Computed values

DFT-HSE06 gives Be2Si2PSb3 (C2) (lattice fixed to that of Be2Si2PAs3) a mean distance to the nearest neighbour of 2.149 Å and a mean distance from the Sb site to its 4 nearest neighbours of 2.353 Å. HSE12s predicts that TiSiC2 (P-4m2) (uniaxial strain ε = +1% along [001]) has a calculated smallest direct gap of 0.973 eV. PET-MAD-S 1.6 (machine-learned potential) predicts that LuIn2S4 (Imma) has an elastic Debye temperature of 194.7 K. r2SCAN+D3(BJ)-ATM predicts that SrAs2O6 (C2/m) has a static dielectric constant of 21.7. PET-OMat-S (machine-learned potential) predicts that W3RuN4 (P3m1) has a formation energy of -0.05 eV per atom. Stillinger-Weber (force field) gives Cd3HgS2Te2 (P3m1) (-1% uniaxial strain along [0001]) a lowest optical phonon at the zone centre (negative if imaginary) of 36.59 cm⁻¹. PET-OMat-S (machine-learned potential) predicts that Ca2PtBi3 (R32) (remark: doubtful: the cell and its end members may not have kept one structure) has an energy of mixing from CaBi and PtBi in the P63/mmc structure of 68.64 meV/atom. DFT-PBEsol gives NiAl4Si (P4/mmm) (remark: doubtful; without LO-TO splitting) a highest zone-center phonon of 348 cm⁻¹.